Simulation summary

- Sr6ScAl(BO3)6 in R-3, no. 148, substitutional N impurity at the O site, 18f site at (0.03, 0.88, 0.14), most favorable growth conditions for the defect: r2SCAN with HSE06 band edges formation energy with Fermi level at valence band top (charge +1) 1.56 eV, formation energy with Fermi level at valence band top (charge 0) 2.36 eV, formation energy with Fermi level at valence band top (charge -1) 5.21 eV
- MnNb3S6 in P6_322, no. 182: r2SCAN formation energy -1.32 eV/atom
- bixbyite In2O3 in Ia-3, no. 206, complex of a substitutional C impurity at the O site and a substitutional Mg impurity at the In site: PBE0 (remark: C_O–Mg_In(+5) may not be converged; C_O–Mg_In(+3) has rearranged away from the named sites) transition level above valence band (+5/+3) 2.30 eV
- MgCd3O4 in P-43m, no. 215, substitutional Li impurity at the Cd site: HSE06 transition level above valence band (+1/-1) 0.62 eV, transition level below conduction band (+1/-1) 1.21 eV
- Heusler Ni2TiGa(100) surface, top layer TiGa, then 2 Ni: r2SCAN work function 4.01 eV
- Cs2Ba3Cu2Sb2S10 in C2/m, F on S's site, site 8j at 0.17 0.26 0.23, in the growth that favours it most: r2SCAN+rVV10 with HSE06 band edges formation energy with Fermi level at valence band top (charge +1) 0.56 eV, formation energy with Fermi level at valence band top (charge -1) 2.28 eV, formation energy with Fermi level at valence band top (charge -2) 3.87 eV, formation energy with Fermi level at valence band top (charge -3) 5.59 eV
- K3Nb3O6(BO3)2(10-11) surface in P-62m, no. 189, top layer half a plane of NbO, then K: r2SCAN outer atoms move out from slab middle (Nb) -0.32 Å, outer atoms move out from slab middle (O) 0.48 Å
- A15 Zr3Sn, neutral vacant Zr site, Zr-rich limit: r2SCAN unrelaxed formation energy 1.92 eV, change of net moment -2.2 μB
- Ge, substitutional H: r2SCAN with HSE06 band edges (remark: further charges may be stable) unpaired electrons (charge 0) 1, unpaired electrons (charge -1) 0.00, unpaired electrons (charge -2) 1, unpaired electrons (charge -3) 0.00
- BiSb7Te12 in C2/m, no. 12, neutral vacant Sb site, under Sb-rich conditions, 4i site with fractional coordinates 0.39, 0, 0.19: r2SCAN+rVV10 unrelaxed formation energy 1.18 eV
- Ba2SrTeO6 in R-3, no. 148, Sr-on-Ba antisite defect, at the chemical potential limit most favorable to the defect: r2SCAN with HSE06 band edges (remark: further charges may be stable) formation energy with Fermi level in mid gap 0.18 eV
- V0.75Rh0.25O2 in Pmma, random alloy: r2SCAN+U (remark: The cell didn't keep the structure that is given, since the atoms of one kind of site moved 0.17 Å together, so its values are those of a distorted form) mean lengths of the given structures bonds (V–O) 1.93 Å, mean lengths of the given structures bonds (Rh–O) 1.98 Å
- SrBiO3 in P2_1/c, no. 14, vacant Bi site, Wyckoff position 2d (0.5, 0, 0.5): r2SCAN with HSE06 band edges (remark: further charges may be stable) transition level above valence band (+3/+1) 0.52 eV, transition level below conduction band (+3/+1) 0.68 eV, transition level above valence band (+1/-3) 0.63 eV, transition level below conduction band (+1/-3) 0.56 eV
- Mg2HgCdS4 in I-42m, Cd vacancy: r2SCAN with HSE06 band edges (remark: further charges may be stable) transition level above valence band (+4/+3) 0.02 eV, transition level below conduction band (+4/+3) 2.57 eV, transition level above valence band (+3/+2) 0.28 eV, transition level below conduction band (+3/+2) 2.31 eV, transition level above valence band (+2/0) 0.74 eV, transition level below conduction band (+2/0) 1.85 eV
- chalcopyrite AgGaS2 in I-42d, no. 122, substitutional N impurity at the S site: r2SCAN with HSE06 band edges emission width at 300 K (electron capture at charge 0) 0.25 eV
- Ag2CdO4 in I4_1/a, no. 88, Ag self-interstitial: r2SCAN with HSE06 band edges (remark: further charges may be stable) unpaired electrons (charge +2) 1, unpaired electrons (charge +1) 0.00, unpaired electrons (charge 0) 1
- Rh2O3(II)-type Ga2O3, Li in an interstitial position: HSE06 transition level above valence band (+1/0) 4.28 eV, transition level below conduction band (+1/0) 0.01 eV
- baddeleyite-type HfO2, complex of a substitutional Ta impurity at the Hf site and a substitutional Y impurity at the Hf site: PBE0 transition level above valence band (+1/0) 0.67 eV, transition level above valence band (0/-1) 5.17 eV, transition level above valence band (-1/-2) 5.79 eV
- TlAlI4(001) surface in P2_1/c, no. 14, top layer I, then I and TlAl: r2SCAN+rVV10 surface energy 0.16 J/m2
- Sr2ZnP2 in Cmc2_1, no. 36, vacant P site, 4a site, fractional coordinates 0, 0.44, 0.8, growth limit where the defect forms most readily: r2SCAN+rVV10 with HSE06 band edges (remark: further charges may be stable) formation energy with Fermi level at valence band top (charge +2) -0.14 eV, formation energy with Fermi level at valence band top (charge +1) 0.43 eV, formation energy with Fermi level at valence band top (charge 0) 1.58 eV, formation energy with Fermi level at valence band top (charge -1) 3.01 eV
- LaY3S6 in P21/m, (001) surface, ending in S over YS: r2SCAN surface energy 0.94 J/m2
- PdGeSeS2 in C2/m, Se vacancy: r2SCAN+rVV10 with HSE06 band edges (remark: further charges may be stable) transition level above valence band (0/-1) 1.58 eV, transition level below conduction band (0/-1) 0.46 eV, transition level above valence band (-1/-2) 1.80 eV, transition level below conduction band (-1/-2) 0.25 eV
- cubic CsK2Sb, substitutional Sr impurity at the K site: r2SCAN+rVV10 with HSE06 band edges (remark: further charges may be stable) transition level above valence band (+1/0) 1.76 eV, transition level below conduction band (+1/0) 0.01 eV
- InxGa1−xSe (x = 0.75) in P-6m2, no. 187, randomly mixed alloy: r2SCAN+rVV10 volume 28.2 Å³/atom